First-principles data

ordered W0.75Mo0.25O3 (I4mm), -0.5% biaxial strain in the (001) plane by PBEsol -> strain normal to the (001) plane 0.462 %
IrRuCl6, two-dimensional crystal, -1% uniaxial strain along a shortest lattice vector by PBEsol -> work function 5.81 eV
smithsonite (ZnCO3), at 15 GPa by PBE -> hole mass (harmonic mean over directions) 1.609 m_e
AuCuSnBi (P3m1) by PBEsol -> volume 21.8 Å³ per atom